{"compound": "β-ZrF₄(1̄11) surface", "system": "reaction Zr(py)2* + 4 F* → Zr vacancy + ZrF4(py)2(g) (py = pyridine) at a top Zr atom (originally bonded to 6 F), 1.80 nm² slab cell", "method": "HSE06-D3(BJ)//r²SCAN+rVV10", "remark": "not checked against measurements; a state may be metastable", "etch product desorption energy [eV]": 2.65}
{"compound": "fluorinated β-Ga2O3(010), with 11.6 F per nm²", "system": "reaction Ga(C2H5)* + 2 F* → Ga vacancy + GaF2(C2H5)(g) at a top Ga atom (originally bonded to 3 F and 2 O), 1.37 nm² cell", "method": "RPBE//r²SCAN+rVV10", "remark": "not checked against measurements; the surface is metastable, as it has a lower form", "etch product desorption energy [eV]": 2.08}
{"compound": "F-terminated m-HfO₂(1̄11) (18.3 F nm⁻²)", "system": "reaction Hf(acnac)* + 3 F* → Hf vacancy + HfF3(acnac)(g) (acnac = 4-iminopent-2-en-2-olate) at a top Hf atom (originally bonded to already come out onto the surface, 6.3 Å from its site, and has 6 F), rebuilt surface, 1.31 nm² simulation cell", "method": "rev-vdW-DF2//r²SCAN+rVV10", "remark": "not checked against measurements; the surface has many rebuilt forms, and lower ones may exist; the surface is metastable, as it has a lower form", "etch product desorption energy [eV]": 2.60}
{"compound": "pristine α-Al₂O₃(0001)", "system": "reaction Al(CH3COO)3* + 3 H* (on O) → Al vacancy holding 3 H + Al(CH3COO)3(g) at a top Al atom (originally bonded to 3 O), 1.37 nm² slab cell", "method": "ωB97M-V//r²SCAN+rVV10", "remark": "not checked against measurements; a state may be metastable", "etch product desorption energy [eV]": 6.19}
{"compound": "non-crystalline HfOF₂", "system": "reaction Hf(CH3)4* → Hf vacancy + Hf(CH3)4(g) at a top Hf atom (originally bonded to 6 F), 1.39 nm² slab cell", "method": "ωB97M-V//r²SCAN+rVV10", "remark": "not checked against measurements; one site of one small amorphous model", "etch product desorption energy [eV]": 2.67}
{"compound": "CoCl₂(101̄4) facet", "system": "reaction Co(hfac)* + Cl* → Co vacancy + CoCl(hfac)(g) at a top Co atom (originally bonded to 5 Cl), 1.49 nm² slab cell", "method": "HSE06-D3(BJ)//r²SCAN+rVV10", "remark": "not checked against measurements", "etch product desorption energy [eV]": 2.19}
{"compound": "MgF₂(110) facet", "system": "reaction Mg(CO)* + 2 F* → Mg vacancy + MgF2(CO)(g) at a top Mg atom (originally bonded to 5 F), 1.58 nm² slab cell", "method": "r²SCAN+rVV10", "remark": "not checked against measurements", "etch product desorption energy [eV]": 6.29}
{"compound": "HfF₄(100) facet", "system": "reaction HfI2* + 2 F* → Hf vacancy + HfF2I2(g) at a top Hf atom (originally bonded to 6 F), 1.52 nm² slab cell", "method": "HSE06-D3(BJ)//r²SCAN+rVV10", "remark": "not checked against measurements; a state may be metastable", "etch product desorption energy [eV]": 3.16}
{"compound": "fluorinated bixbyite In2O3(111), with 3.4 F per nm²", "system": "reaction InCl2* + F* → In vacancy + InFCl2(g) at a top In atom (originally bonded to 3 O and 3 F), 1.78 nm² cell", "method": "rev-vdW-DF2//r²SCAN+rVV10", "remark": "not checked against measurements; a state may be metastable", "etch product desorption energy [eV]": 5.00}
{"compound": "amorphous HfF4", "system": "reaction HfBr* + 3 F* → Hf vacancy + HfF3Br(g) at a top Hf atom (originally bonded to 6 F), 1.39 nm² cell", "method": "RPBE//r²SCAN+rVV10", "remark": "not checked against measurements; one site of one small amorphous model", "etch product desorption energy [eV]": 0.55}
{"compound": "α-AlF₃(011̄2) plus one AlF₃ unit", "system": "reaction Al* + 3 F* → AlF3(g) at the added Al atom (originally bonded to 5 F), 1.92 nm² slab cell", "method": "ωB97M-V//r²SCAN+rVV10", "remark": "not checked against measurements", "etch product desorption energy [eV]": 3.32}
{"compound": "SnF₄(001) facet", "system": "reaction Sn(SCH3)3* + F* → Sn vacancy + SnF(SCH3)3(g) at a top Sn atom (originally bonded to 6 F), 1.65 nm² slab cell", "method": "RPBE//r²SCAN+rVV10", "remark": "not checked against measurements; a state may be metastable", "etch product desorption energy [eV]": 0.45}
{"compound": "fluorinated wurtzite ZnO(10-10), with 11.9 F per nm²", "system": "reaction Zn(CH3COO)2* → Zn vacancy + Zn(CH3COO)2(g) at a top Zn atom (originally bonded to 4 F and 1 O), 1.34 nm² cell", "method": "rev-vdW-DF2//r²SCAN+rVV10", "remark": "not checked against measurements; the surface is metastable, as it has a lower form", "etch product desorption energy [eV]": 2.90}
{"compound": "MgCl₂(101̄4) facet", "system": "reaction Mg(NMe3)2* + 2 Cl* → Mg vacancy + MgCl2(NMe3)2(g) at a top Mg atom (originally bonded to 5 Cl), 1.56 nm² slab cell", "method": "r²SCAN+rVV10", "remark": "not checked against measurements; a state may be metastable", "etch product desorption energy [eV]": 2.04}
{"compound": "non-crystalline AlOF", "system": "reaction Al(py)2* + 3 F* → Al vacancy + AlF3(py)2(g) (py = pyridine) at a top Al atom (originally bonded to 4 F and 2 O), rebuilt surface, 1.39 nm² simulation cell", "method": "r²SCAN+rVV10", "remark": "not checked against measurements; a state may be metastable; crowded by its periodic images; one site of one small amorphous model", "etch product desorption energy [eV]": 3.41}
{"compound": "fluorinated monoclinic HfO2(-111), with 18.3 F per nm²", "system": "reaction HfBr3* + F* → Hf vacancy + HfFBr3(g) at a top Hf atom (originally bonded to already come out onto the surface, 6.3 Å from its site, and has 6 F), in a rebuilt form of the surface, 1.31 nm² cell", "method": "RPBE//r²SCAN+rVV10", "remark": "not checked against measurements; the surface has many rebuilt forms, and lower ones may exist; the surface is metastable, as it has a lower form", "etch product desorption energy [eV]": 0.99}
{"compound": "ScF₃(100) surface at a six-coordinate site", "system": "reaction Sc(CH3)* + 2 F* → Sc vacancy + ScF2(CH3)(g) at a top Sc atom (originally bonded to 6 F), 1.62 nm² slab cell", "method": "HSE06-D3(BJ)//r²SCAN+rVV10", "remark": "not checked against measurements; includes a rearrangement of the surface; the vacancy's form may be peculiar to r2SCAN+rVV10", "etch product desorption energy [eV]": 5.06}
{"compound": "NiCl2(10-14)", "system": "reaction Ni(NH3)2* + 2 Cl* → Ni vacancy + NiCl2(NH3)2(g) at a top Ni atom (originally bonded to 5 Cl), 1.44 nm² cell", "method": "r²SCAN+rVV10", "remark": "not checked against measurements; another spin state is close in energy", "etch product desorption energy [eV]": 2.98}